ZnInGaO4 (R3m), B substitutional on Ga, ordered host, defect in charge state 0 / r2SCAN meta-GGA / off-centre shift of boron relative to the lattice site: 0.45 Å